RPBE//rev-vdW-DF2 predicts that the reaction RuCp2* → Ru(Cp)* + (Cp)* on Ru(10-15) precovered with 11.8 H per nm² (surface cell area 1.69 nm²) has a TS energy vs. gas-phase reactant of 0.70 eV.
r2SCAN+rVV10 gives a freestanding (101̄0)-oriented film of wurtzite GaN (P63mc, 6 cation layers thick) (p(2×1), clean surfaces, 1 In on Ga sites per 33 Å², dopants in the top cation layer) (remark: not checked against measurements) a mean effective co-ordination number of indium of 3.0, an average In–ligand distance in the first coordination shell of 2.085 angstrom, an average Bader charge of In of 1.46 e and a mean change in the vectors of bonds distant from the dopant sites of 0.00 angstrom.
r2SCAN meta-GGA gives an O atom (bonded to 3 In and 1 Ga; 3.30 Å from the defect) at an O vacancy (charge 0; the missing O was bonded to 1 In and 2 Ga; nearest metals Ga at 1.5 Å, In at 1.6 Å, Ga at 2.6 Å, Ga at 3.3 Å and In at 3.4 Å) in indium gallium oxide (amorphous, 1 In per 1 Ga) (remark: such values missed their lab check; a learned potential made the glass) a NQCC C_Q for ¹⁷O of -3.43 MHz and a quadrupolar asymmetry parameter ηQ of 0.77.
HSE06 hybrid DFT predicts that zinc-blende ZnSe (space group F-43m) has a Se–Zn distance to the 4 nearest Zn neighbors of 2.47 angstrom and a longitudinal force constant ΦL(Se–Zn) for the 4 Zn atoms nearest to Se of 3.8 eV/Å².
r2SCAN meta-GGA predicts that Ca/Ti co-substituted Al₀.₆₇Sc₀.₃₃N in the layered hexagonal phase, kept flat, with cation-site fractions of 2.08% and 2.08%, respectively (σ = 0, single SQS configuration, Al₃₀Sc₁₆TiCaN₄₈) (remark: not checked against measurements) has an a-axis lattice parameter of 3.454 angstrom and a c of 4.299 angstrom.
r2SCAN ΔSCF on r2SCAN+rVV10 geometries predicts that a surface Si atom (bonded to 3 Ge, and to W of the adsorbate; 0.1 Å below the adsorbate-free surface's top heavy atom) beside the adsorbed product of the step Si-H* + WF6 → Si-WF5* + HF on H-terminated Si₀.₅Ge₀.₅(100)-(2×1) (one H per dimer atom) (at a coverage of 0.82/nm²) (remark: its lab check passed, but had no case like this; one random arrangement of the alloy; the product may have lower forms) has an initial-state component of the Si 2p3/2 binding energy shift with respect to the substrate line of 0.07 eV.
rev-vdW-DF2 predicts that the dissociation of adsorbed CCO into adsorbed C2 and O on Rh(100) (remark: not checked against measurements) has an energy of reaction with all species adsorbed separately of 1.03 eV.
r2SCAN+rVV10 predicts that the etch step CF3I(g) → CF3 (on 1 Al and 1 O) + I (on 2 Al) (CF3I breaking its C-I bond) on clean α-Al₂O₃(11̄02) surface (1.22 nm² surface cell) has a scissile I–C bond length in the transition structure of 2.72 angstrom and a lower bound on the imaginary frequency of the transition state of 284 cm⁻¹.
r2SCAN meta-GGA gives the (N_O–Hᵢ) defect complex in beta-Ga₂O₃ (3-fold Ga-coordinated O site, mean distance 1.87 Å, total magnetic moment 1 μB for q = +1 and 0 μB for q = 0, metastable configuration for q = 0) (remark: one charge is never the lowest (negative U); the host also self-traps holes; such barriers missed their lab check, and real ones can be far lower) a hole capture barrier Eb (classical, CCD, initial charge state q = 0) of 0.18 eV and a nonradiative hole capture barrier in the Marcus approximation, charge state 0 before capture of 0.15 eV.
r2SCAN meta-GGA gives Zn/Si co-substituted AlN in the layered hexagonal phase, kept flat, with cation-site fractions of 16.7% and 16.7%, respectively (in-plane lattice fixed to that of wurtzite (0001) at +2% biaxial strain, one Al₃₂Zn₈Si₈N₄₈ special quasirandom structure) (remark: not checked against measurements) an energy relative to the wurtzite film of 388.4 meV per formula unit.
TASK gives an As dangling bond (backed by one As, one Ga and one In) with added SH near the interface of Al2O3 on As-terminated In0.5Ga0.5As(001) (1.3 Å into the In0.5Ga0.5As from interface 2, the lower As-terminated (001) face of In0.5Ga0.5As against Al2O3) (remark: one site in one model; a lower structure may be missing; the passivant also bonds to other atoms; the passivant doesn't stay bonded at the defect; the defect moves or rebonds away from this site; a nearby site is lower; a lower state of another sort isn't counted; its depth differs with its charge; the same calculation in HSE06 missed its lab check) a 0/-2 trap level above the In₀.₅Ga₀.₅As valence band edge of 0.51 eV.
PBEsol on HSE06 geometries gives an O vacancy with added 2 H (charge +2; 0.7 Å into the amorphous SiO2 from the interface; nearest its centre are Si at 1.0 Å, O at 1.2 Å and H at 1.6 Å) in a stack of (100)-oriented orthorhombic Hf₀.₅Zr₀.₅O₂ on amorphous SiO₂ (remark: atoms' shifts narrowly missed their lab check; one small model of the interface; the alloy is an ordered stand-in; includes a wider rearrangement of the stack) an O 1s ΔBE due to the defect (initial state, single atom, r = 3.9 Å from the defect centre) of 0.66 eV, an O 1s ΔBE due to the defect (initial state, single atom, r = 4.1 Å from the defect centre) of 0.94 eV, an O 1s ΔBE due to the defect (initial state, single atom, r = 4.3 Å from the defect centre) of 0.45 eV, an O 1s ΔBE due to the defect (initial state, single atom, r = 4.4 Å from the defect centre) of 0.97 eV, a Si 2p ΔBE due to the defect (initial state, single atom, r = 4.6 Å from the defect centre) of 0.73 eV and a Si 2p ΔBE due to the defect (initial state, single atom, r = 4.9 Å from the defect centre) of 0.66 eV.
r2SCAN on HSE06 geometries gives the (Ge_Si–S_Si) defect complex in diamond cubic Si (space group Fd3̄m, cubic) (charge +1, spin 1/2, about C3v symmetry, nucleus: Ge with 3 Si at 2.36 Å, part of the defect and with the most spin) a Voronoi atomic spin population ρ of 0.338 electrons.
r2SCAN+rVV10 gives the reaction O-H* + ZnMe2 → O-ZnMe* + CH4 (first ligand exchange) on hydroxylated monoclinic HfO₂(1̄11), with 2.3 terminal OH and 2.3 bridging OH per nm² (1.31 nm² supercell) (remark: this method missed its lab check on barriers; the reference surface relaxed to a lower form) a barrier height ΔE‡ referenced to the adsorbed reactant state of 0.94 eV, an ETS relative to the separated reactants of -0.45 eV, a transition-state energy relative to the adsorbed products of 1.31 eV and an effective barrier with desorption included (largest climb from any state to a later one along the reaction path) of 0.94 eV.
r2SCAN on HSE06 geometries predicts that the (Mg_C–N_C) defect complex in C (space group Fd3̄m, cubic) (charge +1, spin 1, about C3v symmetry, nucleus: C with 4 C at 1.49 to 1.56 Å, 1.49 Å from the atom with the most spin, mean of 6 alike) (remark: in a test radical the isotropic part was over 25% off the all-electron value) has a carbon-13 contact hyperfine coupling of -5.99 MHz and an anisotropic ¹³C HFC A_aniso (A∥ = A_iso + 2A_aniso) of 1.44 MHz.
harmonic transition-state theory on r2SCAN+rVV10//rev-vdW-DF2 predicts that the reaction Al(C2H5)3* → Al(C2H5)2* + C2H5* on Al/Ni-terminated NiAl(110) precovered with 2.4 dmap per nm² (1.64 nm² cell, dmap: 1-dimethylamino-2-propoxide) (remark: the same calculation in rev-vdW-DF2 missed its lab check on clean surfaces' barriers; it may split as it lands; the layer has a lower arrangement that the search missed; the saddle has no imaginary mode on a rigid slab; may be too fast, as any rise to the separated fragments isn't counted) has a base-10 logarithm of the forward reaction rate constant in s⁻¹ at 200 °C of 2.8, a base-10 logarithm of the forward reaction rate constant in s⁻¹ at 300 °C of 3.8 and a base-10 logarithm of the forward reaction rate constant in s⁻¹ at 400 °C of 4.6.
r2SCAN with a full core hole gives an O atom (neighbours Zn at 1.94 Å (which has 4 O), Zn at 2.08 Å (5 O), In at 2.12 Å (6 O)) in amorphous In-Ga-Zn oxide (In:Ga:Zn = 5:1:6) (defect-free, quenched sample 7, 1 eV broadening, energy scale calibrated to ZnO's measured peak) (remark: such values missed their lab check; a learned potential made the glass) an onset energy of the oxygen K-edge NEXAFS spectrum at the 0.25 Mb level of 531.56 eV, an intensity-weighted mean energy of the O K-edge absorption (528–548 eV) of 538.27 eV, a X-ray absorption peak energy Ep (O K edge, 1st of 4 peaks) of 533.6 eV, a photon energy of O K-edge absorption peak 2 of 4 of 537.4 eV, an O K-edge XANES peak position (peak 3 of 4) of 539.7 eV and a photon energy of the 4th of 4 absorption maxima at the oxygen K edge of 546.8 eV.
r2SCAN meta-GGA predicts that vacancy-mediated migration of Be in W₂C (space group P3̄1m, trigonal) (occupying the W lattice site, associated with a missing W atom) (remark: not checked against measurements) has a solute–vacancy binding energy (positive = attractive) of 0.15 eV.
r2SCAN+rVV10 on rev-vdW-DF2 geometries predicts that an ordered monolayer of the carboxylic acid C7H6O2 (R-COOH → RCOO* + ½ H2, R = phenyl) on clean Ir(111) (remark: not checked against measurements; a thicker slab probably binds a little more strongly; a small difference, which magnifies errors) has a differential reaction energy per molecule from 3.93 to 4.49 molecules/nm² (negative = favorable) of -0.9 eV and a differential reaction energy per molecule from 4.49 to 5.24 molecules/nm² (negative = favorable) of -1.3 eV.
r2SCAN+rVV10 predicts that Al-doped polar orthorhombic ZrO₂ (Pca2₁) with Al on 12.5% of cation sites and charge-compensating vacancies on 3.12% of O sites ((111) layer biaxially strained by 0%, one Zr₂₈Al₄O₆₂ quasirandom cell, no configurational averaging) (remark: not checked against measurements; the polar phase is strongly distorted) has an a-axis lattice parameter of 5.248 angstrom, a lattice constant b of 5.002 angstrom and a c of 5.081 angstrom.
binary-encounter-Bethe (BEB) theory on Hartree-Fock orbitals with an ωB97M-V threshold gives gaseous Ni(CO)2(py) (name: dicarbonyl(pyridine)nickel) (remark: not checked against measurements; its ionization threshold is unsure) an electron-impact ionisation rate coefficient for Maxwellian electrons at kT = 2 eV of 7.3e-16 m³/s and an electron-impact ionisation rate coefficient for Maxwellian electrons at kT = 3 eV of 4.2e-15 m³/s.
r2SCAN meta-GGA predicts that an O atom (bonded to 4 Zn; 3.69 Å from the defect) at an O vacancy holding one H (charge +1; as H on metal; the missing O was bonded to 1 Ga and 2 Zn; nearest metals Ga at 1.8 Å, Zn at 1.9 Å, Zn at 2.4 Å, Zn at 3.3 Å and Zn at 3.6 Å) in gallium zinc oxide (amorphous, 1 Ga per 5 Zn) (remark: such values missed their lab check; a learned potential made the glass) has a NQCC C_Q for ¹⁷O of 1.75 MHz and a quadrupolar asymmetry parameter ηQ of 0.65.
binary-encounter-Bethe (BEB) theory on Hartree-Fock orbitals with an ωB97M-V threshold predicts that gaseous BiO (name: bismuth monoxide) (remark: not checked against measurements) has a total EI cross section (10 eV) of 0.255 Å², a total EI cross section (12 eV) of 0.691 Å² and a total EI cross section (15 eV) of 1.68 Å².
harmonic transition-state theory on RPBE//rev-vdW-DF2 gives the reaction MoO2Cl2* → MoO2Cl* + Cl* on Mo(110) precovered with 10.7 O per nm² (1.12 nm² cell) (remark: the layer rearranges into a higher form than its reference, and a lower one may exist; an adsorbed state may be short-lived; it may split as it lands; the layer has a lower arrangement that the search missed; the saddle has no imaginary mode on a rigid slab; DFT didn't follow the whole path; may be too fast, as any rise to the separated fragments isn't counted) a base-10 logarithm of the forward reaction rate constant in s⁻¹ at 200 °C of 12.0, a base-10 logarithm of the forward reaction rate constant in s⁻¹ at 300 °C of 12.0 and a base-10 logarithm of the forward reaction rate constant in s⁻¹ at 400 °C of 12.1.